We ran rev-vdW-DF2 on SiH2Cl2 adsorbed on Si-terminated MnP-type RhSi(011) (axes b < a < c) precovered with 4.4 PF3 per nm² (1.58 nm² cell) and found that its internal Cl-Si bond length of the adsorbate is 2.06 Å and its longest Si-H bond length in the adsorbate is 1.49 Å.
When Cr on Ti's site in tetragonal SrTiO3 (space group I4/mcm) (charge 0, spin 1, about C1 symmetry, nucleus: O with 1 Cr at 1.81 Å, 1 Ti at 2.12 Å and 2 Sr at 2.63 to 2.67 Å, 1.81 Å from the atom with the most spin) is calculated with HSE06 hybrid DFT (remark: some of the distortion may be the host's own; the sign means little, as η is near 1), the quadrupolar coupling constant χ of oxygen-17 is 3.30 MHz and the electric field gradient asymmetry parameter is 0.93.
When Ga vacancy (V_Ga) near the heterojunction of pseudomorphic Al0.5Ga0.5N with GaN(0001) (6.2 Å into the GaN from interface 1, the Ga face, (0001), of GaN against Al0.5Ga0.5N, at a site bonded to 4 N) is calculated with HSE06 hybrid DFT (remark: one site in one model; the defect moves or rebonds away from this site), the net spin magnetic moment in charge state +2 is 1 Bohr magnetons, the shortest N-N distance across the vacancy in charge state +2 is 1.43 Å and the largest atomic Hirshfeld spin population, on N, charge state +2 is 0.43 Bohr magnetons.
We ran r2SCAN meta-GGA on Zr replacing Y in C-type yttrium oxide (on the Y site with 6 O neighbours at a mean 2.28 Å, net spin 1 μB at charge 0 and 0 μB at charge -1, in a metastable form at charge -1) (remark: such barriers missed their lab check, and real ones can be far lower) and found that its ΔE_b for electron capture, q = 0 (classical, from potential energy curves along the configuration coordinate) is 0.22 eV.
We ran r²SCAN+rVV10 on rescaled r²SCAN geometries on interstitial Br in Ta2N (space group P-31m) (under 1 bar of Br2, if no compound forms) (remark: not checked against measurements; the lowest interstitial has a host atom off its site, which may take a high barrier to reach; in the undisturbed crystal it would dissolve less, bind to vacancies more strongly and perhaps move faster; the small cell strains the interstitial, raising its energy) and found that its log₁₀ c_eq (dissolved Br atoms per host atom, T = 100 °C) is -105.9, its log₁₀ c_eq (dissolved Br atoms per host atom, T = 400 °C) is -60.9 and its log₁₀ c_eq (dissolved Br atoms per host atom, T = 800 °C) is -40.0.
We ran r²SCAN+rVV10 on the band of the scissor of NH2 bonded to Al and Hf (one mode per cell) at the reacting site after the step N-H* + Hf(NMe2)4 → N-Hf(NMe2)3* + HNMe2 on AlN(10-10) passivated with one NH2 group on every outermost Al and one H atom on every outermost N (0.9 nm² cell) (remark: not checked against measurements; noisy force constants; the product may have lower forms) and found that its per-cell infrared absorption intensity for light polarized normal to the surface is 1.9 km/mol.
When diffusion of the pair of substitutional C and a vacancy on Si sites along the (101) twin boundary in MnP-type NiSi is calculated with DFT (PBEsol) (remark: not checked against measurements), the energy of the defect at the boundary minus that of the same defect in bulk NiSi is -0.16 eV.
When an Al–vacancy defect pair (Al_Ga–V_O) in beta-gallium oxide (on the Ga site with 6 O neighbours at a mean 2.00 Å and the O site with 4 Ga neighbours at a mean 2.01 Å, net spin 0 μB at charge +2 and 1 μB at charge +1, in a metastable form at charge +1) is calculated with HSE06 hybrid DFT (remark: one charge is never the lowest (negative U); it has rearranged away from the named sites; the pair isn't bound at some charges), the mass-weighted displacement ΔQ between charge states +2 and +1 is 2.83 amu^½ Å and the largest shift in atomic position between the relaxed +2 and +1 charge states is 0.16 Å.
When a C–Se defect pair (C_P–Se_P) in indium phosphide (in its lowest form at each charge) is calculated with DD-r²SCAN, the relaxation volume ΔV_rel of the 0 charge state is -14.6 Å^3, the biaxial strain coefficient of the defect formation energy ((001) plane, tensile positive), lowest value over all orientations, charge state 0 is 54 meV/%, the largest (most positive or least negative) strain derivative of the formation energy among defect orientations, (001) biaxial tension, q = 0 is 62 meV/%, the minimum ∂E_form/∂ε over orientations, uniaxial tension along [110] with lateral relaxation, charge state 0 is 21 meV/% and the maximum ∂E_form/∂ε over orientations, uniaxial tension along [110] with lateral relaxation, charge state 0 is 32 meV/%.
We ran rev-vdW-DF2 on (CH3)3CNH2 adsorbed on Rh(111) with an F precoverage of 9.9 nm⁻² (1.01 nm² cell) and found that its nearest surface Rh distance from adsorbate N is 2.13 Å, its maximum C-C bond length within the adsorbate is 1.54 Å and its internal C-N bond length of the adsorbate is 1.51 Å.
When Pd replacing Zn in zinc telluride (with the pure elements as reservoirs) is calculated with rev-vdW-DF2 with HSE06 band edges (remark: not checked against measurements), the defect formation energy with E_F halfway between the VBM and CBM is 1.39 eV and the q minimizing the formation energy E_f(q) at E_F = E_g/2 above the VBM is -1 e.
We ran r2SCAN meta-GGA on an O atom (bonded to 3 Ga; to 2 Ga without the defect; 2.61 Å from the defect) at interstitial H (charge -1; as H on metal; nearest metals Ga at 1.5 Å, Zn at 2.1 Å, Ga at 2.7 Å, Zn at 2.9 Å and Ga at 3.1 Å) in amorphous Ga-Zn oxide (Ga:Zn = 1:1) (remark: not checked against measurements; a learned potential made the glass; usually not the lowest form at this charge; without the cell's charged background, about 0.2 eV higher per unit of positive charge; with the core hole its sign may differ) and found that its O 1s binding energy shift without final-state effects, relative to the O average in the defect-free film is -0.92 eV and its O 1s binding energy shift in the initial-state approximation, relative to the same atom without the defect is -0.22 eV.
We ran ωB97M-V//ωB97X-D3(BJ) on the gas-phase silylation Mo(CH2CHCH2)Cp(CO)2 + SiHCl3 → Mo(SiCl3)Cp(CO)2 + CH3CHCH2 (remark: not checked against measurements; an atom bridges the metal and another atom in the product) and found that its enthalpy change from reactants to products at 298 K is 24.6 kJ mol⁻¹, its molar Gibbs energy change on reaction at 100 °C and a pressure of 1 bar is 16.6 kJ mol⁻¹, its molar Gibbs energy change on reaction at 200 °C and a pressure of 1 bar is 15.1 kJ mol⁻¹, its molar Gibbs energy change on reaction at 300 °C and a pressure of 1 bar is 13.8 kJ mol⁻¹ and its molar Gibbs energy change on reaction at 400 °C and a pressure of 1 bar is 12.6 kJ mol⁻¹.
When an atomic O adlayer on the Co/Si-terminated CoSi(100) surface (5.1 O atoms/nm²) is calculated with RPBE on rescaled rev-vdW-DF2 geometries (remark: the same calculation in rev-vdW-DF2 missed its lab check on pure metals; the clean slab may be magnetic), the mean E_ads per O from H2O(g) with release of H2(g), negative for exothermic adsorption is 0.03 eV.
We ran TASK on r²SCAN geometries on α-Ga2O3 in space group R-3c with Ce on 1.56% of its Ga sites, N(Ce) = 6.5×10²⁰ cm⁻³ (periodic array of neutral dopants, at the undoped r2SCAN lattice, no spin-orbit coupling) (remark: not checked against measurements; dopant states pin the Fermi level, so the carrier count is an estimate) and found that its host-core-aligned shift of the valence band maximum (VBM) with doping is -0.013 eV, its band-unfolding weight of the VBM state is 92 %, its Ce share of the VB edge is 0.3 %, its minority-minus-majority spin splitting of the valence band maximum (VBM) is 0.000 eV, its ΔE_CBM (doped minus undoped, host cores aligned) is 0.064 eV and its remaining spectral weight at the bottom of the conduction band is 95 %.
We ran rev-vdW-DF2 with HSE06 band edges on Nb replacing Y in YAl3N4 (space group Cm, no. 8) (an ordered alloy, with the pure elements as reservoirs) (remark: not checked against measurements) and found that its defect formation energy with E_F halfway between the VBM and CBM is 0.01 eV and its q minimizing the formation energy E_f(q) at E_F = E_g/2 above the VBM is 2 e.